{"compound": "Au2Br3Cl", "space_group": "Pm, No. 6", "method": "r2SCAN+D3(BJ)", "bulk modulus [GPa]": 19}
{"compound": "Mg2Cd2Zn2Te5Se", "space_group": "Pm, No. 6", "method": "PET-OMat-S (machine-learned potential)", "bulk modulus [GPa]": 38}
{"compound": "RbAu3Si", "space_group": "R3m, No. 160", "method": "LDA", "bulk modulus [GPa]": 77}
{"compound": "SrMgCo2Si2", "space_group": "P-3m1, No. 164", "method": "GGA-PBEsol", "bulk modulus [GPa]": 87}